DFT results

rhombohedral Ta4W (R-3m) (ε_[11-20] = -1.5%, uniaxial) was studied in SOGGA, where its electronic DOS in a window of about ±0.2 eV centered on the Fermi energy equals 1.050 states/eV per atom, its E(ε) − E(0) equals 2.444 meV/atom and its uniaxial tensile stress (negative in compression) equals -3.176 GPa.

Within DFT (r2SCAN), rhombohedral BaRhZn2 (R3m) (same cell size and shape as BaRhCu2) is found to have an electronic DOS in a window of about ±0.2 eV centered on the Fermi energy of 0.445 states/eV per atom, a ⟨vF⟩ of 4.426 10⁵ m/s, a direction-averaged Drude plasma frequency of 3.692 eV, a bare in-plane plasma frequency ωp,ab of 4.205 eV, a Drude plasma frequency for light polarized along c of 2.352 eV and a direction-averaged ρλ of 20.80 10⁻¹⁶ Ω m².

orthorhombic Y2MnRe3Al4C2 (Fmmm) was studied in hybrid DFT (HSE06) (remark: doubtful: it includes the strain energy of another functional's geometry), where its enthalpy of formation equals -0.29 eV per atom.

tetragonal Zn2GeTe4 (I-42m) was studied in MACE-MPA-0 (machine-learned potential), where its mean atomic volume equals 31.9 Å^3/atom.

Within DFT (PBEsol), rhombohedral Ba2OsBiO6 (R-3) (remark: not the ground state) is found to have a maximum atom-resolved spin moment of 1.501 Bohr magnetons.

Within hybrid DFT (HSE06), monoclinic TaMo5 (P2/m) is found to have a mean atomic volume of 15.8 Å^3/atom.

tetragonal Pt3Cu (I4/mmm) was studied in DFT (r2SCAN), where its c-axis resistivity–mean free path product equals 9.723 10⁻¹⁶ Ω m² and its energy relative to the Cmmm phase equals 43.18 meV/atom.

Within r²SCAN+D3(BJ), cubic silver tantalate is found to have a lowest Γ-point phonon frequency excluding acoustic modes (imaginary reported as negative) of 32.83 cm-1, an average ε∞ of 5.772, an orientationally averaged refractive index in the long-wavelength limit of 2.402 and a double refraction (ne − no) of 0.000.

AgZn2GaSe4 (I-42m) (+2.4% uniaxial strain along [110]) was studied in DFT (r2SCAN) (remark: without LO-TO splitting), where its highest optical phonon frequency at Γ equals 246 cm-1.

YScS3 (C2/m) was studied in DFT-LDA (remark: doubtful), where its average electron effective mass equals 0.70 mₑ.

Within DFT (PBEsol), orthorhombic InGa5As6 (Pmm2) (remark: without LO-TO splitting) is found to have a highest optical phonon frequency at Γ of 265 cm-1.

rhombohedral LiRhSe2 (R-3m) was studied in TM, where its average electron effective mass equals 0.62 mₑ.

tetragonal Hg3Zn2Te5 (I-4m2) (+2.4% axial strain along [001] at fixed cross-section) was studied in B3PW91, where its theoretical lowest direct bandgap equals 0.783 eV.

Within EAM (force field), cubic Au3Cu (Pm-3m) (-4.5% axial strain along [111] at fixed cross-section) is found to have a lowest Γ-point phonon frequency excluding acoustic modes (imaginary reported as negative) of 90.71 cm-1.

monoclinic K2Ag2ThS4 (C2/m) (+1.6% axial strain along [100] at fixed cross-section) was studied in DFT (r2SCAN) (remark: without LO-TO splitting), where its highest optical phonon frequency at Γ equals 280 cm-1.

tetragonal Rh5Cd (P4/mmm) (ε_[110] = +2.4%, uniaxial) was studied in PET-OMAD-S (machine-learned potential) (remark: without LO-TO splitting), where its highest optical phonon frequency at Γ equals 234 cm-1.